Simulation summary

With HSE06, we obtain for H in an interstitial position next to Mg on the Al site in 2H-aluminum nitride (charge -1, spin 1/2, about Cs symmetry, nucleus: Al with 4 N at 1.87 to 1.90 Å, 4.0 Å from the atom with the most spin) (remark: this charge is never the stable one; the isotropic part lacks core polarization) an isotropic ²⁷Al hyperfine coupling a of 26.5 MHz and an axial ²⁷Al hyperfine coupling b (A∥ = a + 2b) of 2.30 MHz.

Calculations on Hf on the Al site next to F on the O site in theta-alumina (charge -1, spin 1/2, on the O site with 3 Al at a mean 1.83 Å and the Al site with 6 O at a mean 1.93 Å, about C1 symmetry, nucleus: Al with 3 O at 1.80 to 1.89 Å, 2.8 Å from the atom with the most spin) with DD-PBE0 on HSE06 geometries (remark: the isotropic part lacks core polarization) yield an isotropic ²⁷Al hyperfine coupling a of 5.94 MHz and an axial ²⁷Al hyperfine coupling b (A∥ = a + 2b) of 12.0 MHz.